Compound & Space group & Method & Result \\
\hline
TlHg$_2$MnCl$_8$ & P$\bar{1}$ & HSE06 hybrid DFT & sizes of the largest moments within atomic spheres (Mn) 3.71 μB \\
KAgAuBr$_6$ & P1 & HSE06 hybrid DFT & sizes of the largest moments within atomic spheres (Ag) 0.30 μB; sizes of the largest moments within atomic spheres (Br) 0.18 μB \\